DFT-r2SCAN gives monoclinic CuAg2Zn6 intermetallic [C2/c] a formation enthalpy of 0.00 eV/atom.
DFT-r2SCAN predicts that tetragonal Pd15InBi4 intermetallic [P4/mmm] has a D(E_F) of 0.60 per eV per atom.